According to HSE06 hybrid DFT, complex of one oxygen vacancy and 2 fluorine atoms near the a-Al2O3/a-InGaZn4O7 interface (in the amorphous InGaZn4O7, 2.2 Å away from interface 1) (remark: one site in one model; not checked against measurements) has a binding energy (positive if bound) relative to 2 free F atoms (charge 0 before and after) of 9.02 eV and a binding energy (positive if bound) relative to 2 free F atoms (Fermi level at the CBM of amorphous InGaZn4O7) of 9.02 eV.
According to r2SCAN meta-GGA, complex of one oxygen vacancy and 2 fluorine atoms near the a-SiO2/a-InGaZnO4 interface (in the amorphous SiO2, 1.6 Å away from interface 1) (remark: one site in one model; not checked against measurements) has a binding energy (positive if bound) relative to 2 free F atoms (charge 0 before and after) of 10.61 eV, a binding energy (positive if bound) relative to 2 free F atoms (Fermi level at the VBM of amorphous InGaZnO4) of 6.18 eV, a binding energy (positive if bound) relative to 2 free F atoms (Fermi level at mid-gap of amorphous InGaZnO4) of 7.69 eV and a binding energy (positive if bound) relative to 2 free F atoms (Fermi level at the CBM of amorphous InGaZnO4) of 9.20 eV.